Computed values

| formula | space group | system | theory | result |
|---|---|---|---|---|
| GaY₈Ge₃Te₄ | R3̄m | - | LDA | average DOS within approximately ±0.4 eV of the Fermi level 0.453 states/eV per atom |
| SrNi2Ge | P63/mmc | - | BEEF-vdW | average DOS within approximately ±0.4 eV of the Fermi level 0.619 states/eV per atom |
| NiCo₃Pd₂Ir₂Si₄ | Fmm2 | - | r²SCAN | average DOS within approximately ±0.4 eV of the Fermi level 0.830 states/eV per atom; GH 80.97 GPa; Young's modulus E in the Hill approximation 217.9 GPa; formation energy referenced to the P4mm phases of IrPdNi₂Si₂ and IrPdCo₂Si₂ 17.93 meV atom⁻¹; VRH Poisson's ratio 0.346; polycrystalline P-wave velocity 5.688 km/s |
| AlCu₆Ag₅ | Cm | neutral vacancy on the Ag sublattice (V_Ag) (next to 7 Ag and 6 Cu), 36-atom cell | r2SCAN+D3(BJ)-ATM | average DOS within approximately ±0.4 eV of the Fermi level 0.274 states/eV per atom |
| Pd₃Ti₂Te₈Se₂ | P3m1 | neutral Te-on-Pd antisite (Te_Pd) (site 3 of 3), 45-atom cell | rVV10 | average DOS within approximately ±0.4 eV of the Fermi level 0.634 states/eV per atom |
| HfCrAs₂ | P3̄m1 | Sc at the Hf position (Sc_Hf), 1 in 8 | GGA-PBEsol | average DOS within approximately ±0.4 eV of the Fermi level 0.497 states/eV per atom; M_tot per cell 0.000 Bohr magnetons; largest local magnetic moment (spin contribution) 2.566 Bohr magnetons |
| InRu₂Y₃ | P4/mmm | Pb at the In position (Pb_In), 1 in 4 | OFR2 | average DOS within approximately ±0.4 eV of the Fermi level 0.525 states/eV per atom |
| ordered W₁.₅Mo₀.₅SiC₃ | P3m1 | neutral vacancy on the C sublattice (V_C) (site 6 of 6), 48-atom cell | r2SCAN+SOC | average DOS within approximately ±0.4 eV of the Fermi level 0.419 states/eV per atom |